Computed values

Task: estimate the r2SCAN+rVV10 result for trigonal Te(0001) surface in P3221 (4.0 Å film).
Answer: work function 4.20 eV
In the lab, Te (P3121) shows a work function of 4.7 eV (contact potential).

Q: What does DFT (PBEsol) give for Sn2SiGeO8 in Immm?
A: The ΔEf is -1.91 eV atom⁻¹.

Q: What does SevenNet-l3i5 (machine-learned potential) give for CaF2-type NiSi2(111) surface (15.5 Å film)?
A: The surface energy σ is 0.95 J m-2.

Task: estimate the DFT (PBEsol) result for LaRhSb in P-62m.
Answer: crystallographic density Dx 9.024 g/cm3, mean distance to the closest neighbouring atom 2.903 Å, unit-cell parameter a 7.502 Å, lattice constant c 4.118 Å and mean nearest-neighbour (NN) distance of antimony for a coordination number of 12 3.166 Å

Task: estimate the DFT (PBE) result for Au substituting for Mn in Rb2MnS2 in Ibam (1 in 6) (remark: not the ground state).
Answer: ΔE_sub 0.82 eV

Q: What does PET-OMat-S (machine-learned potential) give for AlIn2GaN4 in P-42m?
A: The incompressibility is 145 GPa.

Q: What does PET-OMAD-S (machine-learned potential) give for Sb_i^{0} in marcasite-type RuSb2 (24-atom cell, Sb-rich)?
A: The formation energy E_f is 4.59 eV.

Task: estimate the DFT (PBEsol) result for CeFeSi(100) surface in P4/nmm (8.0 Å film).
Answer: work function 3.31 eV